With DFT (PBEsol), we obtain for a neutral C antisite on the Si site in 2H-silicon carbide (in the silicon-rich limit, using a cell of 36 atoms) (remark: doubtful: it includes the strain energy of another functional's geometry) a ΔE_f of 4.2 eV.
Calculations on a neutral Se antisite on the Bi site in BiNa3Se4 (I-43m) (32-atom host supercell, chemical potentials taken from the elemental phases) with PET-OMat-S+D3(BJ) (machine-learned potential) yield a ΔE_f of 1.1 eV.
With PET-OMat-S (machine-learned potential), we obtain for a neutral vacant Se site (site 1 of 2) in Pt3S2Se4 (P-3m1) (36-atom host supercell, chemical potentials taken from the elemental phases) (remark: doubtful: it includes the strain energy of another functional's geometry) a ΔE_f of 1.6 eV.
Calculations on a neutral vacant Ta site (site 1 of 2) in N5NbTa4 (P-6m2) (40-atom host supercell, chemical potentials taken from the elemental phases) with DFT (PBE) (remark: doubtful: it includes the strain energy of another functional's geometry) yield a ΔE_f of 3.2 eV.
Calculations on a neutral N vacancy (site 1 of 3) in Ga2NP (P3m1) (36-atom cell, from the pure elements) with DFT (PBEsol) yield a ΔE_f of 2.9 eV.
Calculations on a neutral Sb-on-Te antisite (site 5 of 7) in GeBi2Sb2Te7 (P3m1) (36-atom cell, from the pure elements) with optB86b-vdW (remark: doubtful: it includes the strain energy of another functional's geometry) yield a ΔE_f of 1.0 eV.
Calculations on a neutral vacant Ti site in HfN2Ti (P4/mmm) (32-atom host supercell, chemical potentials taken from the elemental phases) with DFT (PBE) yield a ΔE_f of 2.3 eV.
With DFT (PBE), we obtain for a neutral vacant O site in CuMgO3 (R-3) (40-atom host supercell, chemical potentials taken from the elemental phases) (remark: doubtful) a ΔE_f of 0.2 eV.
Calculations on a neutral vacant Cl site in BrClNa2 (R-3m) (28-atom host supercell, chemical potentials taken from the elemental phases) with DFT (PBEsol) (remark: doubtful: it includes the strain energy of another functional's geometry) yield a ΔE_f of 4.4 eV.
Calculations on a neutral H interstitial in Nb5Sb4 (I4/m) (27-atom host supercell, chemical potentials taken from the elemental phases) with SevenNet-0 (machine-learned potential) yield a ΔE_f of -0.4 eV.
Calculations on a neutral vacant Mg site (site 2 of 2) in Mg3O5Zn2 (R-3m) (40-atom host supercell, chemical potentials taken from the elemental phases) with MACE-MPA-0 (machine-learned potential) yield a ΔE_f of 5.6 eV.
Calculations on a neutral Ni antisite on the Mn site in quaternary Heusler CoMnNiSn (32-atom host supercell, chemical potentials taken from the elemental phases) with PET-OMat-S (machine-learned potential) yield a ΔE_f of 0.5 eV.